formula	symmetry	case	functional	energy of formation [eV per atom]	observed
tungsten diselenide	C2/m, no. 12	non-spin-polarized	r2SCAN meta-GGA	-0.52	WSe2 (P63/mmc): formation enthalpy = -190.2 kJ/mol (298.15 K, third-law evaluation of vapour pressures at 1173-1423 K, uncertainty 10 kJ/mol, Knudsen effusion)